Computed values

the reaction CH3* → CH2* + H* on Si-terminated PtSi(011) (axes b < a < c) was studied in optB88-vdW//rev-vdW-DF2 (remark: the same calculation in rev-vdW-DF2 missed its lab check), where its ETS − EIS, with the adsorbed reactant as initial state equals 1.95 eV.
the gas-phase reaction In(SiCl3)Cl2 → InCl2 + SiCl3 was studied in ωB97M(2)//PBE0-D3(BJ) (remark: not checked against measurements), where its ΔH_diss(298 K) of the bond equals 249.4 kJ mol⁻¹.
Within r²SCAN+rVV10, the removal of one surface atom as GeBr2(g) on Ge(100) slab with HBr uptake of 3.1 molecules per square nanometre, built from the bare p(2×2) surface with buckled dimers (1.28 nm² slab cell) (remark: not checked against measurements; an upper bound) is found to have a lowest removal energy found among the sites, with any ligands supplied by the surface of 4.21 eV.
the Ni adatom on Si-terminated fluorite NiSi2(311) (ideal cut, lowest-energy termination) was studied in PBEsol (remark: the same calculation in r2SCAN missed its lab check on pure metals' adatoms; its lowest form is Ni on Si's site plus Si adatom; a lower path may exist; a lower form of the defect may exist; this ideal face wouldn't be stable in equilibrium), where its energy barrier to migration parallel to [0-11] equals 0.76 eV, its energy barrier for migration parallel to [0-11] from the lowest metastable minimum on the path equals 0.74 eV, its height of the saddle point above the unreconstructed defect for motion along [0-11] equals 0.72 eV, its migration energy perpendicular to [0-11] equals 1.69 eV and its energy barrier for migration transverse to [0-11] from the lowest metastable minimum on the path equals 1.64 eV.
Within ωB97M-V//PBE0-D3(BJ), the gas-phase reaction Sn(iPr)Cl3 → SnCl3 + iPr is found to have a ΔH_diss(298 K) of the bond of 261.0 kJ mol⁻¹, a ΔGr at 298 K and 1 bar of 204 kJ mol⁻¹, a ΔGr at 500 K and 1 bar of 164 kJ mol⁻¹ and a ΔGr at 700 K and 1 bar of 125 kJ mol⁻¹.
Within HSE06 on r²SCAN geometries, an H atom (of a hydroxyl; nearest O at 0.981 and 1.81 Å; its O has Zn at 2.01 Å (which has 5 O), In at 2.25 Å (4 O)) at interstitial H (charge -1; as a hydroxyl; nearest metals Zn at 2.4 Å, Zn at 2.4 Å, Zn at 2.6 Å, In at 2.9 Å and In at 3.0 Å) in amorphous In-Ga-Zn-O (In:Ga:Zn = 2:1:2) (remark: such values missed their lab check, which had only other elements; a learned potential made the glass; it may ionize in a larger cell; metals trap two of the electrons, and in HSE06 such forms are almost never as stable as charge +1; includes a lasting rearrangement of the glass) is found to have a C_Q (e²qQ/h) of ²H of 0.247 MHz and a ηQ of 0.08.
Within HSE06 ΔSCF on r²SCAN geometries, a defect pair of zinc replacing indium and hydrogen in an interstitial position (Zn_In–H_i) in bixbyite In2O3 in Ia-3, No. 206 (charge 0, on the In site with 6 O at 2.13 to 2.23 Å, atom: O with 1 H at 1.01 Å, 3 In at 2.22 to 2.50 Å, 1 Zn at 2.38 Å and 1 O at 2.61 Å, 1.0 Å from the defect) (remark: such values missed their lab check) is found to have an O 1s core-electron binding energy shift (ΔCEBE) relative to the pristine lattice of 1.27 eV.
Y on Al's site in B2 NiAl in Pm-3m was studied in PBEsol (remark: not checked against measurements), where its change in defect formation energy at -1.5% volumetric strain under hydrostatic deformation equals 228 meV, its change in defect formation energy at +1.5% volumetric strain under hydrostatic deformation equals -222 meV, its formation energy relative to the unstrained crystal at -2% biaxial strain in the (001) plane equals 234 meV, its formation energy relative to the unstrained crystal at +2% biaxial strain in the (001) plane equals -179 meV, its ΔEf at -1% strain under uniaxial stress along [100] equals 34 meV and its ΔEf at +1% strain under uniaxial stress along [100] equals -29 meV.
The reaction [C2H3O2]* + Ru(EtCp)2 → EtCp* + [C2H3O2]Ru(EtCp)* (Ru(EtCp)2 = bis(ethylcyclopentadienyl)ruthenium) at a full inhibitor layer of acetic acid (bound by AcOH + OH* → C2H3O2* + H2O; 5.4 per nm²), less one molecule per cell, on amorphous Al2O3 with 7.2 OH per nm² (1.11 nm² cell, gas at 10 Pa) was studied in transition-state theory on r²SCAN+rVV10 (remark: not checked against measurements; from a constrained structure, not a true saddle; one patch of a glass that a learned potential made; the final products' energy is unknown; the reference layer relaxed to a lower form; the slab has a lower form; with estimated vibrations), where its log10(r_net / s⁻¹) per site at 150 °C, competing reactions neglected equals -44.3, its log10(r_net / s⁻¹) per site at 250 °C, competing reactions neglected equals -36.3 and its log10(r_net / s⁻¹) per site at 350 °C, competing reactions neglected equals -30.8.
Within transition-state theory on rev-vdW-DF2//r²SCAN+rVV10, the reaction MoCp2H2 → MoH(C5H5)2* + H* (MoCp2H2 = bis(cyclopentadienyl)dihydridomolybdenum) at a full inhibitor layer of acetic acid (bound by AcOH → C2H3O* + O* + ½ H2; 3.9 per nm²) on clean Mo(110) surface (supercell area 1.54 nm², p_gas = 10 Pa) (remark: not checked against measurements; a higher saddle may lie on the way; a spectator ligand has slipped on or left its metal; with estimated vibrations) is found to have an Arrhenius activation energy referenced to the adsorbed state at 250 °C of 0.19 eV, a log10 of the surface reaction rate constant relative to the adsorbed state, k in s⁻¹, T = 250 °C of 11.3, a log10 kr (reverse reaction, kr in s⁻¹) at 250 °C of 8.9 and a log10 of the reaction probability at 250 °C of -5.9.
Within LDA, tetragonal (P42/nmc) Hf0.5Zr0.5O2 with Er on 12.5% of the cation sites and compensating vacancies on 3.12% of the O sites (stress-free, one quasi-random Hf14Zr14Er4O62 cell) (remark: the same calculation in r2SCAN+rVV10 missed its lab check) is found to have an energy relative to the polar orthorhombic Pca2_1 phase of -29.1 meV per formula unit.
gaseous Ta(OH)3 was studied in ωB97M-V//PBE0-D3(BJ), where its ground-state spin multiplicity equals 1.
Within r²SCAN-D4//ωB97X-D3(BJ), the gas-phase ion-pair formation e⁻ + Ru(allyl)2(cod) → Ru(allyl)2⁻ + cod⁺ + e⁻ (cod: 1,5-cyclooctadiene) (remark: not checked against measurements) is found to have a thermochemical onset at 0 K of 9.51 eV.
An O atom (bonded to 3 Ga; 3.07 Å from the defect) at interstitial H (charge -1; as a hydroxyl; nearest metals Zn at 2.4 Å, Zn at 2.5 Å, Zn at 2.6 Å, Zn at 2.8 Å and Ga at 2.8 Å) in amorphous Ga-Zn mixed oxide with a molar Ga-to-Zn ratio of 2:1 was studied in HSE06 on r²SCAN geometries (remark: such values missed their lab check; a learned potential made the glass; metals trap two of the electrons, and in HSE06 such forms are almost never as stable as charge +1; includes a lasting rearrangement of the glass), where its ¹⁷O quadrupole coupling constant (C_Q) equals 3.70 MHz.
gaseous Ir(CO)2(NO) (name: dicarbonyl(nitrosyl)iridium) was studied in ωB97M-V//ωB97X-D3(BJ), where its ΔE_relax (cation, neutral geometry → cation geometry) equals -0.63 eV and its negative-ion energy change on relaxing from the neutral's geometry equals -0.20 eV.
CH2C(C)CH2(a) → CH2C(C)CH(a) + H(a) on the Ru(0001) facet was studied in rev-vdW-DF2 (remark: not checked against measurements), where its surface reaction energy ΔE, each adsorbate in its own cell equals 0.10 eV.
Within HSE06 on r²SCAN+rVV10 geometries, baddeleyite-type TiO2 with 4 Zr for Ti in 8 formula units (one special quasirandom structure, stress-free, space group P1) (remark: not checked against measurements; functionals give different forms of the baddeleyite-type cell; the baddeleyite-type cell's phonons weren't tested) is found to have a computed band-gap energy of 4.59 eV.
Within r²SCAN+rVV10, the etch step (*N)2(*NH)ZrF + H2O(g) → (*N)2ZrF(OH)···*NH2 (H2O adding across the Zr-N back bond (to *NH); Zr in place of the reacting Si atom; the site also has a dative bond to *NH) on β-Si3N4(0001) slab capped with 6.0 NH2/nm² and 6.0 NH/nm² (A_cell = 1.50 nm²) is found to have a ZPE(TS) − ZPE(adsorbed reactant) of -0.09 eV, a vibrational zero-point correction to the saddle-point energy relative to the infinitely separated reactants of 0.04 eV, a ZPE correction to E_ads (before reaction) of 0.14 eV and a ZPE(product) − ZPE(separated reactants) of 0.14 eV.
A free-standing [111] NW (diameter 0.42 nm) of Mo3Al in Pm-3n, No. 223 (modeled as a periodic Al2Mo6 cell of 8 atoms) was studied in RPBE on rescaled r²SCAN geometries (remark: this method missed its lab check on elements' work functions; partly reconstructed from the ideal cut), where its workfunction ϕ equals 3.71 eV.
Within r2SCAN, the CsCl-type IrAl(110) / 7.9 F atoms per nm² / CsCl-type IrAl(110) junction (listed from the bottom up, close-packed rows parallel) (remark: an idealized interface; a lower structure may exist) is found to have a Q_Bader/A of the F of -7.7 e/nm².
Within LDA, polar orthorhombic (Pca21) HfO2 with Gd on 12.5% of the cation sites and compensating vacancies on 3.12% of the O sites (zero pressure, one Hf28Gd4O62 SQS) is found to have a direction-averaged clamped-strain static permittivity of 22.7, a static dielectric tensor component ε11 at fixed strain, with 1 along the long axis a of 19.9, a static dielectric tensor component ε22 at constant strain of 23.2 and a low-frequency dielectric constant along [001], the polar axis, at constant strain of 24.9.
Within HSE06//r²SCAN+rVV10, the reaction OH(surface) + HBr(g) → Br(surface) + H2O(g) on hydroxylated monoclinic ZrO2(-111), with 4.5 bridging OH per nm², after replacing 3.0 OH per nm² by Br (1.33 nm² cell) (remark: not checked against measurements) is found to have an average reaction energy from zero to this coverage of -0.54 eV and a mean energy of reaction for raising the coverage from 1.5 per nm² to this value of -0.36 eV.
polar orthorhombic (Pca21) ZrO2 with Dy on 6.25% of the cation sites and compensating vacancies on 1.56% of the O sites (σ = 0, Zr30Dy2O63 SQS (one configuration), homogeneous P reversal through P4_2/nmc) was studied in LDA (remark: the same calculation in r2SCAN+rVV10 missed its lab check; real films switch at far lower fields), where its intrinsic coercive field from max. dE/dP along the path, forward switching equals 8.5 MV/cm and its backward-switching intrinsic Ec, from the steepest gradient of the energy–polarization path equals 7.9 MV/cm.
The reaction Sn(acac)3* + F* → Sn vacancy + SnF(acac)3(g) at a top Sn atom (originally bonded to 5 O and 1 F) on fluorinated rutile SnO2(110), with 9.3 F per nm² (1.29 nm² cell) was studied in RPBE//r²SCAN+rVV10 (remark: not checked against measurements; a state may be metastable; crowded by its periodic images; sensitive to the slab's thickness), where its desorption energy (E_des) of the etch product equals -0.52 eV.